Calculated properties

r2SCAN+rVV10 run on short-circuited Mo(110)/wurtzite Al0.67Sc0.33N(0001)/Mo(110) capacitor, 8 cation planes thick, ordered alloy with zigzag chains of the rarer cation, bcc Mo strained to fit the film, abrupt single-domain model, with 2/3 N added for each outermost cation at its top interface, polarized toward the top interface, planes counted from the interface that the polarization points away from (remark: not checked against measurements) finished: out-of-plane polar offset Δz(cation–anion) at cation plane 7 = 0.51 Å, out-of-plane polar offset Δz(cation–anion) at cation plane 8 = 0.56 Å
PBEsol ΔSCF on r2SCAN+rVV10 geometries run on am-SiO2 with a surface concentration of 4.1 Si-CH3 moieties per nm², Cl atom (bonded to Hf; Cl-Hf 2.40 Å; one of 2 alike) of intact adsorbed HfCl4, adsorbed at an areal density of 0.69/nm² (remark: not checked against measurements; one small patch, and a learned potential made the glass; at best metastable, as a reacted form is lower) finished: ΔBE(Cl 2p3/2) vs. Cl bonded to Hf in HfCl4(g) = -2.93 eV
DD-PBE0 on HSE06 geometries run on monoclinic ZrO2 in P21/c, Si_Zr, charge +1, spin 1/2, about C1 symmetry, nucleus: O with 3 Zr at 2.07 to 2.18 Å and 1 O at 2.38 Å, 2.38 Å from the atom with the most spin finished: Fermi contact hyperfine coupling a_iso of ¹⁷O = -32.2 MHz, electron–nuclear dipolar coupling constant T for ¹⁷O (A∥ = A_iso + 2T) = -28.1 MHz, CQ(¹⁷O) = -2.28 MHz, local spin population from Voronoi analysis = 0.169 electrons
scalar-relativistic Hartree-Fock run on pair of neutral He and I atoms in vacuum, lowest potential curve found, separated-atom asymptote set to zero (remark: not checked against measurements) finished: pair interaction energy at an interatomic distance of 1.4 Å = 6.971 eV, pair interaction energy at an interatomic distance of 1.5 Å = 5.147 eV, pair interaction energy at an interatomic distance of 1.6 Å = 3.820 eV, pair interaction energy at an interatomic distance of 1.8 Å = 2.110 eV, pair interaction energy at an interatomic distance of 2 Å = 1.158 eV, pair interaction energy at an interatomic distance of 2.2 Å = 0.628 eV